crystal & symmetry & experiment & method & result \\
\hline
ordered Ba$_{0.5}$Sr$_{0.5}$O & P6$_{3}$/mmc & - & HSEsol & theoretical electronic band gap 4.22 eV \\
SiH$_{3}$Cl (silyl chloride) & Cmc2$_{1}$ & - & r2SCAN+D4 & theoretical direct gap E$_{g}$^dir 6.37 eV \\
LiBiBeO$_{3}$ & P$\bar{1}$ & - & DFT-r2SCAN & E$_{form}$ -2.03 eV per atom \\
GeW$_{3}$O$_{8}$ & P3m1 & - & DFT-r2SCAN & rigidity modulus 145 GPa; modulus of elasticity 358 GPa \\
ZrIrH & Cmcm & - & DFT-r2SCAN & calculated density 12.00 g/cm^3; E$_{coh}$ 5.71 eV per atom; N(E$_{F}$) 0.286 per eV per atom \\
Ca$_{2}$YCuS$_{4}$ & Amm2 & - & DFT-r2SCAN & volume per atom 21.4 Å3/atom \\
RaAg2HgSb2 & P21/m & - & r2SCAN+rVV10 & calculated density 8.68 g/cm^3; decomposition energy (negative if stable) 41 meV per atom; E$_{coh}$ 2.79 eV per atom; N(E$_{F}$) 0.25 per eV per atom \\
KHP$_{2}$O$_{6}$ & P1 & - & DFT-r2SCAN & volume per atom 18.3 Å3/atom \\
Li$_{2}$EuSiS$_{4}$ & I$\bar{4}$2m & - & DFT-r2SCAN & volume per atom 20.0 Å3/atom \\
KNaCaSn & F$\bar{4}$3m & - & HISS & theoretical electronic band gap at the HISS level 1.23 eV; theoretical HISS minimum direct gap minus fundamental gap 0.47 eV \\
Li$_{2}$BaAs$_{2}$ & Immm & - & HSEsol & magnetic moment 0.00 μ_B/atom \\
NbNiB & Cmcm & - & DFT-r2SCAN & rigidity modulus 149 GPa; modulus of elasticity 374 GPa \\
MgMnP$_{2}$O$_{7}$ & C2 & - & DFT-r2SCAN & volume per atom 11.0 Å3/atom \\
VRhGe & Pnma & - & DFT-r2SCAN & magnetic moment 0.00 μ_B/atom \\
Rb$_{2}$Te$_{2}$ & Pbam & - & DFT-HSE06 & theoretical direct gap E$_{g}$^dir 1.74 eV \\
Li$_{4}$Ni$_{3}$Fe$_{4}$O$_{11}$ & Cm & - & r2SCAN+U & E$_{form}$ -1.73 eV per atom \\
FeSeI & I2$_{1}$2$_{1}$2$_{1}$ & - & r2SCAN+rVV10 & calculated density 4.74 g/cm^3; decomposition energy (negative if stable) 93 meV per atom; E$_{coh}$ 3.28 eV per atom \\
TaICl$_{3}$ & Immm & - & r2SCAN+rVV10 & calculated density 4.92 g/cm^3; E$_{coh}$ 4.10 eV per atom \\
chalcopyrite magnesium silicon nitride & I$\bar{4}$2d & - & an optimally tuned hybrid (PBE-based) & theoretical lowest direct band gap minus fundamental band gap from the optimally tuned hybrid 0.22 eV; tuned fraction of short-range exact exchange 27.8 %; quadratic spread of the Wannier function used to tune the functional 1.34 Å² \\
KMnCrS$_{4}$ & P2$_{1}$/m & - & DFT-PBE & volume per atom 22.3 Å3/atom \\
Mn$_{2}$O(SO$_{4}$) & C2/m & - & r2SCAN+U & theoretical electronic band gap 2.73 eV \\
Pb(OH)I (lead hydroxide iodide) & Pnma & - & DFT-PBE & E$_{form}$ -0.94 eV per atom \\
cubic Pb2CdWO6 & - & - & DFT-r2SCAN & calculated density 9.52 g/cm^3; decomposition energy (negative if stable) 93 meV per atom; E$_{coh}$ 4.83 eV per atom \\
ordered LuOI$_{0.5}$Br$_{0.5}$ & Pmma & - & DD-r2SCANH with spin-orbit coupling & theoretical electronic band gap 5.96 eV \\
K3NCl6 & C2/m & - & DFT-r2SCAN & E$_{form}$ -1.38 eV per atom \\
K$_{4}$MnN$_{3}$ & P$\bar{1}$ & - & DFT-r2SCAN & magnetic moment 0.00 μ_B/atom \\
SrPbHf$_{2}$O$_{6}$ & R3 & - & r2SCAN+rVV10 & volume per atom 13.7 Å3/atom \\
rhombohedral ferric fluoride & - & - & r2SCAN+U & maximum altermagnetic splitting ΔE$_{max}$ 0.14 eV; E(lowest non-altermagnetic order) − E(lowest altermagnetic order) 41.3 meV per magnetic atom \\
monoclinic hafnium(IV) oxide & P2$_{1}$/c & formation enthalpy -1140 kJ/mol (monoclinic, 298 K) & r2SCANh & E$_{form}$ -3.83 eV per atom \\
CsBa2Ta3O10 & P4/mmm & - & DFT-r2SCAN & calculated density 7.38 g/cm^3; decomposition energy (negative if stable) -7 meV per atom; E$_{coh}$ 6.74 eV per atom \\
BiSb (bismuth antimonide) & R3m & - & r2SCAN+D4 & E$_{form}$ -0.01 eV per atom \\
V$_{2}$F$_{7}$ & Imma & - & r2SCAN+rVV10 & volume per atom 13.5 Å3/atom \\